DFT results

Task: estimate the r2SCAN result for SrMnO₂ (strontium manganese oxide) [P6₃mc].
Answer: net magnetic moment μ 0.00 μ_B/atom

Q: What does r²SCAN+rVV10 give for Bi2NiS5 [C2/m]?
A: The net magnetic moment μ is 0.00 μ_B/atom.

Q: What does r2SCAN give for intermetallic Hf₂NbFe [P4/nmm]?
A: The net magnetic moment μ is 0.00 μ_B/atom.

Q: What does r2SCAN give for NiB₈ (nickel boride) [Imma]?
A: The net magnetic moment μ is 0.00 μ_B/atom.

Q: What does r²SCAN+U give for CuAuCrO₅ (copper gold chromium oxide) [C2/m]?
A: The net magnetic moment μ is 0.00 μ_B/atom.

Task: estimate the r2SCAN result for PtAlNbO₆ (platinum aluminum niobium oxide) [P2₁2₁2].
Answer: net magnetic moment μ 0.00 μ_B/atom

Task: estimate the r2SCAN result for MnP-type PdSi.
Answer: net magnetic moment μ 0.00 μ_B/atom

Q: What does LDA give for intermetallic Ti₅Cu [Fd3̄m]?
A: The net magnetic moment μ is 0.00 μ_B/atom.

Q: What does r2SCAN give for intermetallic CoNi₂Zn [Fm3̄m] (remark: the magnetic order is undecided)?
A: The net magnetic moment μ is 0.65 μ_B/atom.

Q: What does r²SCAN+rVV10 give for V₂MoS₆ (vanadium molybdenum sulfide) [P6₃/mcm] (remark: the magnetic order is undecided)?
A: The net magnetic moment μ is 0.18 μ_B/atom.

Task: estimate the r²SCAN+U+rVV10 result for NiCoSnO₅ (nickel cobalt tin oxide) [Cc] (remark: the magnetic order is undecided).
Answer: net magnetic moment μ 0.00 μ_B/atom

Q: What does r²SCAN+U give for Fe7O8 [P-1]?
A: The net magnetic moment μ is 0.27 μ_B/atom.

Q: What does r2SCAN give for ScTi₂C₂N [I4/mmm]?
A: The net magnetic moment μ is 0.00 μ_B/atom.

Task: estimate the r²SCAN+U result for CuGaO(AsO₄) [Pnma].
Answer: net magnetic moment μ 0.00 μ_B/atom

Task: estimate the r2SCAN result for LaNiMn₂N₃ (lanthanum nickel manganese nitride) [P4/nmm].
Answer: net magnetic moment μ 0.02 μ_B/atom

Task: estimate the r2SCAN result for tetragonal Fe2B [I4/mcm].
Answer: net magnetic moment μ 1.55 μ_B/atom
In the lab, it shows a saturation moment per atom of 1.28 μB (Al2Cu type, bulk magnetic measurements).

Q: What does r2SCAN give for ScHfSi [I4/mmm]?
A: The net magnetic moment μ is 0.00 μ_B/atom.

Q: What does r2SCAN give for MgP₂ (magnesium phosphide) [Cmc2₁]?
A: The net magnetic moment μ is 0.00 μ_B/atom.

Q: What does r2SCAN give for Cs₅KAsI₃ [P4/nmm]?
A: The net magnetic moment μ is 0.00 μ_B/atom.

Task: estimate the r2SCAN result for SrZr₃CS₅ [P2/m].
Answer: net magnetic moment μ 0.00 μ_B/atom

Q: What does r²SCAN+U give for CuZnV2O6 [C2/c] (remark: the magnetic order is undecided)?
A: The net magnetic moment μ is 0.10 μ_B/atom.

Q: What does r2SCAN give for K₂NaNi₃O₆ (potassium sodium nickel oxide) [P1̄]?
A: The net magnetic moment μ is 0.00 μ_B/atom.

Task: estimate the r2SCAN result for intermetallic Co₅Pd₃ [Cmmm].
Answer: net magnetic moment μ 1.36 μ_B/atom

Task: estimate the r2SCAN result for BaHfSnTe₅ (barium hafnium tin telluride) [P2₁/m].
Answer: net magnetic moment μ 0.00 μ_B/atom

Task: estimate the r2SCAN result for intermetallic NbRh₃Bi₁₂ [R3̄].
Answer: net magnetic moment μ 0.00 μ_B/atom

Q: What does r²SCAN+U give for Cr₂Si₅O₁₂ [F222]?
A: The net magnetic moment μ is 0.00 μ_B/atom.

Task: estimate the r²SCAN+rVV10 result for RbScO2 [R-3m].
Answer: net magnetic moment μ 0.00 μ_B/atom

Q: What does r²SCAN+rVV10 give for Ti₃AuSb₅ (titanium gold antimonide) [C2/m]?
A: The net magnetic moment μ is 0.00 μ_B/atom.

Task: estimate the r²SCAN+rVV10 result for La2V5Sb3 [P-3m1].
Answer: net magnetic moment μ 0.00 μ_B/atom

Q: What does rev-vdW-DF2 give for Ge2SeS [P3m1]?
A: The net magnetic moment μ is 0.00 μ_B/atom.

Task: estimate the r2SCAN result for KF (potassium fluoride) [F4̄3m].
Answer: net magnetic moment μ 0.00 μ_B/atom

Q: What does r2SCAN give for intermetallic CaNdNi₆ [Pm] (remark: 4f moments left out; the magnetic order is undecided)?
A: The net magnetic moment μ is 0.19 μ_B/atom.